Computed values

## V_O with added S near the a-HfO$_{2}$/a-SiO$_{2}$ interface, in the amorphous HfO$_{2}$, 1.2 Å away from interface 1
HISS results
remark: one site in one model; the defect moves or rebonds away from this site; includes a wider rearrangement of the stack; the same calculation in HSE06 missed its lab check
thermodynamic transition level ε(+4/0) relative to the valence band maximum of amorphous HfO$_{2}$: 2.63 eV